Calculated properties

[r²SCAN+rVV10] 1,3-dimethylimidazol-2-ylidene adsorbed on dried amorphous SiO2, with strained, exposed Si and 1.4 free OH per nm², coverage 0.69 per nm², intact (remark: one small patch, and a learned potential made the glass; the surface is metastable, as it has a lower form): total Bader charge summed over the adsorbate atoms, net of nuclear charge = 0.10 e, vacuum level shift upon adsorption = -1.47 eV
[r²SCAN ΔSCF on r²SCAN+rVV10 geometries] (2×1)-reconstructed Si0.5Ge0.5(100) with each dimer atom capped by a single H, Cl atom (in Cl2HMoO; bonded to Mo; one of 2 alike) of reacted MoO2Cl2 (split into Cl2HMoO (with H from the slab, on Ge) and O (on Si)), coverage 0.82 per nm² (remark: not checked against measurements; one random arrangement of the alloy; other products may be lower): initial-state component of the Cl 2p3/2 binding energy shift with respect to Cl bound to Mo in gaseous MoO2Cl2 = -0.69 eV
[PBEsol ΔSCF on HSE06 geometries] SiO2 on Si(110), Si atom (bonded to 1 H at 1.46 Å and 3 O at 1.60 to 1.63 Å; 4.3 Å into the amorphous SiO2 from the interface) in a stack (remark: atoms' shifts narrowly missed their lab check; one small model of the interface; the frozen core made Si's shifts 12% too large in test molecules; includes this model's interface dipole): Si 2p XPS peak shift towards higher binding energy from the average position inside the elemental silicon = 2.89 eV, initial-state Si 2p CLS (vs. Si interior average) = 0.63 eV, final-state contribution to the Si 2p core-level shift relative to the mean line inside the silicon = 2.26 eV
[PBEsol at r²SCAN's lattice] wurtzite ZnO, Na_Zn-H_i associate, charge 0, Cs symmetry, local vibrational mode: the 2nd highest of 4, a bend or wag of H across its bond to O: harmonic vibrational wavenumber = 854 cm⁻¹
[DD-RSH-CAM] ferroelectric LiNbO3, point defect Ni_Li (remark: this method missed its lab check on levels): zero-phonon line energy E_ZPL for capture of an electron by the defect with charge +2 = 4.69 eV, lattice relaxation energy for electron capture by the +2 charge state = 1.08 eV, ⟨ħω⟩ (e⁻ capture, initial q = +2) = 79 meV, lower-bound Huang-Rhys factor for capture of an electron by the defect with charge +2 = 13.7, classical electron capture barrier for charge state +2 = 3.02 eV, PL band maximum ħω_max for radiative capture of a CBM electron in charge state +2 = 3.61 eV
[rev-vdW-DF2] MoO2Cl2 on clean Ir(111), coverage 0.98 per nm², intact (remark: partly dissociated, with a bond stretched by over 18%; at best metastable, as a reacted form is lower in r2SCAN+rVV10): shortest adsorbate–surface Mo–Ir distance = 2.48 Å
[r²SCAN+rVV10] wz-AlN:Zn,Ge with 16.7% Zn and 16.7% Ge as percentages of all cation sites, stress-free, one quasi-random Al32Zn8Ge8N48 cell: theoretical density = 4.260 g/cm^3, effective polar phonon wavenumber perpendicular to c = 613 cm⁻¹, effective polar phonon frequency for E ∥ c = 581 cm⁻¹
[HSE06 on r²SCAN+rVV10 geometries] tetragonal (P42/nmc) phase of Hf0.5Zr0.5O2 doped with Zn on 3.12% of cation sites, with 1.56% of the O sites vacant for charge compensation, clamped to the polar phase's (001) plane at -2% biaxial strain, in its own lowest orientation, one quasi-random Zr16Hf15ZnO63 cell (remark: not checked against measurements): computed band gap (counting any defect levels) = 5.63 eV
[r²SCAN + Boltzmann transport with electron-phonon scattering] Ti2SnC MAX phase (remark: this method missed its lab check): phonon-limited electrical resistivity along a at 295 K = 11.0 micro-ohm cm, c-axis phonon-limited resistivity at 295 K = 27.3 micro-ohm cm, phonon-limited resistivity 3/Tr(σ) at 295 K = 13.7 micro-ohm cm, phonon-limited electron mean free path at 295 K, calculated as ρλ divided by the phonon-limited resistivity = 9.63 nm
[rev-vdW-DF2] the reaction MoHCl3* → MoCl3* + H* on Mo(110) (remark: this method puts whole depositions too far uphill): reaction energy for separately adsorbed reactants and products = 0.49 eV
[DFT-HSE06] orthorhombic YF3 (space group Pnma), Ag on Y's site (remark: this charge state isn't settled): d_min(Ag–F), q = 0 = 2.03 Å, Ag dopant offset from the lattice site at q = 0 = 0.41 Å, d_min(Ag–F), q = -1 = 2.13 Å, Ag dopant offset from the lattice site at q = -1 = 0.47 Å, d_min(Ag–F), q = -2 = 2.42 Å, Ag dopant offset from the lattice site at q = -2 = 0.09 Å
[ωB97M(2)//PBE0-D3(BJ)] gas-phase reaction AuCl(OH2) → AuCl + H2O (remark: this method missed its lab check): bond dissociation enthalpy, ΔH_298 = 116.0 kJ mol⁻¹
[DFT-HSE06] alpha-Si3N4 (space group P31c), Zr on Si's site, on the 6c site with 4 N neighbours at a mean 1.74 Å (remark: a further charge may be stable): most positive stable charge = 0.00 e
[PBE0-D3(BJ)//ωB97X-D3(BJ)] the gas-phase dissociative ionization e⁻ + BOBr → BO + Br⁺ + 2 e⁻ (remark: not checked against measurements): thermochemical threshold Eth(0 K) = 16.16 eV
[r²SCAN+rVV10] a 3-layer stack of GaS in AbbA CaaC AbbA stacking, sites lettered from the bottom, anions in capitals (remark: not checked against measurements): computed band gap = 2.19 eV
[rev-vdW-DF2] silicon (001) (clean, 2x1 reconstruction), band of the Si-H stretch of SiH2 bonded to Cl and Si (2 modes per cell) at the reacting site after the step SiH3Cl(g) → SiH2Cl* + H* (at the two atoms of one dimer (bare Si and bare Si)), 2.4 nm² cell (remark: the product may have lower forms): average bond length for the stretching mode = 1.496 Å